formula  symmetry  system  functional  remark  surface energy [J/m2]
Hf2NiCu  Amm2  (010) surface, 4.8 Å film  optB88-vdW  doubtful: it includes the strain energy of another functional's geometry  1.99